DFT results

crystal & symmetry & case & method & remark & result \\
\hline
fluorite-type PtSn2 & Fm-3m & -0.75% biaxial strain in the (111) plane & optB88-vdW & - & density of states within about 0.2 eV of the Fermi level 0.374 states/eV per atom; mean Fermi velocity 8.764 10⁵ m/s; energy relative to the unstrained cell 1.101 meV/atom; mean in-plane stress, positive in tension -0.942 GPa \\
2H-NbSe2 & - & +2% uniaxial strain along [11-20] & rVV10 & - & density of states within about 0.2 eV of the Fermi level 1.020 states/eV per atom; energy relative to the unstrained cell 2.943 meV/atom; uniaxial stress, positive in tension 2.059 GPa \\
Fe3Al2Ge & P-3m1 & - & DFT-PBEsol & - & density of states within about 0.2 eV of the Fermi level 0.922 states/eV per atom; spin polarisation near the Fermi level -44.10 %; largest spin moment on one atom 0.406 μB; magnetocrystalline anisotropy (positive for an easy axis) 0.000 meV/atom; magnetocrystalline anisotropy per volume (positive for an easy axis) 0.006 MJ/m³; orbital moment of the most magnetic element 0.020 μB \\
Mg7Sn & Fm-3m & +1% biaxial strain in the (001) plane & HSEsol & - & density of states within about 0.2 eV of the Fermi level 0.294 states/eV per atom \\
ordered Sn0.6Si0.1Ge0.3 & Imm2 & at 1 GPa & DFT (r2SCAN) & - & density of states within about 0.2 eV of the Fermi level 0.064 states/eV per atom \\
W3S2 & I4/mmm & on the lattice of Nb3S2 & DFT (LDA) & - & density of states within about 0.2 eV of the Fermi level 0.886 states/eV per atom \\
UAl2 & Fd-3m & +2% uniaxial strain along [001] & DFT-PBEsol & - & density of states within about 0.2 eV of the Fermi level 1.811 states/eV per atom; spin polarisation near the Fermi level 37.36 %; largest spin moment on one atom 1.995 μB; energy relative to the unstrained cell 4.464 meV/atom; uniaxial stress, positive in tension 3.759 GPa \\
TiAl2 & Pmmn & -1.5% biaxial strain in the (001) plane & DFT (r2SCAN) & - & density of states within about 0.2 eV of the Fermi level 0.656 states/eV per atom; energy relative to the unstrained cell 4.968 meV/atom; mean in-plane stress, positive in tension -3.107 GPa \\
Mn2FeCoP4 & I-4 & - & BEEF-vdW & - & density of states within about 0.2 eV of the Fermi level 0.802 states/eV per atom; spin polarisation near the Fermi level -29.66 %; largest spin moment on one atom 1.585 μB \\
PdAuIn4 & P4/mmm & - & WC & - & density of states within about 0.2 eV of the Fermi level 0.342 states/eV per atom \\
CuSbS & Pmn2_1 & on the lattice of CuSbSe & DFT-PBEsol & - & density of states within about 0.2 eV of the Fermi level 0.338 states/eV per atom \\
UZn2Ge2 & I4/mmm & - & hybrid DFT (HSE06) & - & density of states within about 0.2 eV of the Fermi level 0.274 states/eV per atom; spin polarisation near the Fermi level 3.15 %; largest spin moment on one atom 2.307 μB \\
InSbH6 & Fm-3m & - & r2SCAN+D3(BJ) & - & density of states within about 0.2 eV of the Fermi level 0.115 states/eV per atom \\
Pt5AgSe & P4/mmm & - & optB88-vdW & - & density of states within about 0.2 eV of the Fermi level 0.580 states/eV per atom \\
B3N2Sb & Fmm2 & - & rev-vdW-DF2 & - & density of states within about 0.2 eV of the Fermi level 0.172 states/eV per atom \\
TiRh3 & Pm-3m & - & HLE17 & - & density of states within about 0.2 eV of the Fermi level 0.997 states/eV per atom; mean Fermi velocity 3.820 10⁵ m/s \\
infinite-layer SrCuO2 & P4/mmm & - & LDA+U & - & density of states within about 0.2 eV of the Fermi level 0.170 states/eV per atom; mean Fermi velocity 7.015 10⁵ m/s \\
Ta8Hg & I4/mmm & - & DFT-PBEsol & - & density of states within about 0.2 eV of the Fermi level 0.822 states/eV per atom \\
SnSb3 & R-3m & - & HSEsol & - & density of states within about 0.2 eV of the Fermi level 0.269 states/eV per atom \\
NiTlSe & C2/m & on the lattice of PtTlSe & OFR2 & - & density of states within about 0.2 eV of the Fermi level 0.344 states/eV per atom \\
BaMgCu2P2 & P-3m1 & -3% biaxial strain in the (10-10) plane & DFT (LDA) & - & density of states within about 0.2 eV of the Fermi level 0.103 states/eV per atom \\
NbAg3 & P4/nmm & - & DFT (LDA) & - & density of states within about 0.2 eV of the Fermi level 0.426 states/eV per atom \\
Hf2Ta3As4 & Cm & - & r2SCAN-L & - & density of states within about 0.2 eV of the Fermi level 0.443 states/eV per atom \\
WTiS2Se2 & P-6m2 & -1.2% biaxial strain in the (0001) plane & r2SCAN+D3(BJ) & doubtful: the average over energy may be far from the value at the Fermi level itself, and can even change the other way & density of states within about 0.2 eV of the Fermi level 0.366 states/eV per atom \\